Simulation summary

amorphous HfO2 with 6.7 OH per nm², reaction O-H* + HfCp(NMe2)3 → O-Hf(C5H5)(NMe2)2* + HNMe2 (HfCp(NMe2)3 = (cyclopentadienyl)tris(dimethylamido)hafnium) at a full inhibitor layer of butanoic acid (bound by nPrCOOH + OH* → C4H7O2* + H2O; 5.0 per nm²), less one molecule per cell,, 1.19 nm² cell by r2SCAN+rVV10 (remark: a surface atom is drawn up, over an unknown barrier; an unconfirmed saddle; one patch of a glass that a learned potential made) => H–N distance between the reacting atoms in the transition state 1.34 Å, Hf–O distance between the reacting atoms in the transition state 2.24 Å, O–H distance between the reacting atoms in the transition state 1.21 Å, Hf–N distance between the reacting atoms in the transition state 2.27 Å